Computed values

| Compound | Symmetry | Case | Method | Remark | Result |
|---|---|---|---|---|---|
| CuAu-type NaBi | - | - | r2SCAN | - | density of states N(E) averaged over approximately EF ± 0.2 eV 0.339 states/eV per atom; average vF 11.37 10⁵ m/s |
| B31 nickel monosilicide | - | - | PBE | - | density of states N(E) averaged over approximately EF ± 0.2 eV 0.257 states/eV per atom |
| tetragonal LaRhSi3 | I4mm, #107 | - | r2SCAN+rVV10 | - | density of states N(E) averaged over approximately EF ± 0.2 eV 0.337 states/eV per atom |
| HfRu | - | (110)-cut slab, ~9 Å thick | vdW-DF-cx | - | density of states N(E) averaged over approximately EF ± 0.2 eV 0.615 states/eV per atom |
| tetragonal Ba-122 | I4/mmm, #139 | (100) surface plane, thickness t = 9.8 Å | PBEsol | doubtful | density of states N(E) averaged over approximately EF ± 0.2 eV 1.084 states/eV per atom |
| rock-salt TiC | Fm-3m | - | PBEsol | - | density of states N(E) averaged over approximately EF ± 0.2 eV 0.150 states/eV per atom; average vF 5.642 10⁵ m/s |
| orthorhombic molybdenum tetraboride | Immm, #71 | (110) surface plane, thickness t = 12.6 Å | PBEsol | - | density of states N(E) averaged over approximately EF ± 0.2 eV 0.205 states/eV per atom |
| RuRhCoAl3 | Amm2 | (010) surface, 4.1 Å film | r2SCAN | - | density of states N(E) averaged over approximately EF ± 0.2 eV 0.877 states/eV per atom |
| titanium monosilicide | - | (100)-cut slab, ~7 Å thick, outermost Ti replaced by Hf | PBEsol | - | density of states N(E) averaged over approximately EF ± 0.2 eV 0.516 states/eV per atom |
| tetragonal LaMn2Si2 | I4/mmm, #139 | (101) surface plane, thickness t = 11.3 Å | r2SCAN | - | density of states N(E) averaged over approximately EF ± 0.2 eV 0.645 states/eV per atom; spin polarisation near the Fermi level -24.47 %; maximum local spin moment 3.216 Bohr magnetons |
| WC-type NbN | P-6m2 | (11-20) surface, 4.4 Å film | PBE | - | density of states N(E) averaged over approximately EF ± 0.2 eV 0.928 states/eV per atom |
| hexagonal Li2AuP | P63/mmc, #194 | (0001) surface plane, thickness t = 11.7 Å | LDA | - | density of states N(E) averaged over approximately EF ± 0.2 eV 0.081 states/eV per atom |
| AuAl | - | (100)-cut slab, ~13 Å thick, outermost Al replaced by Sn | PBEsol | doubtful | density of states N(E) averaged over approximately EF ± 0.2 eV 0.367 states/eV per atom |
| ZnPt | - | (001)-cut slab, ~7 Å thick, outermost Pt replaced by Cd | PBEsol | doubtful | density of states N(E) averaged over approximately EF ± 0.2 eV 0.406 states/eV per atom |
| trigonal ZrTi2N3 | P-3m1, #164 | (10-10) surface plane, thickness t = 8.0 Å | PBEsol | - | density of states N(E) averaged over approximately EF ± 0.2 eV 0.546 states/eV per atom |
| tetragonal CrAu4 | I4/m, #87 | (110) surface plane, thickness t = 13.8 Å | PBEsol | - | density of states N(E) averaged over approximately EF ± 0.2 eV 0.478 states/eV per atom; spin polarisation near the Fermi level 33.13 %; maximum local spin moment 3.694 Bohr magnetons |